{"compound": "SrF2(111)", "system": "reaction Sr(Me2amd)2* → Sr vacancy + Sr(Me2amd)2(g) (Me2amd = N,N'-dimethylacetamidinate) at a top Sr atom (originally bonded to 7 F), surface unit cell of 1.29 nm²", "method": "ωB97M-V//r2SCAN+rVV10", "remark": "not checked against measurements", "desorption energy of the volatile etch product [eV]": 5.04}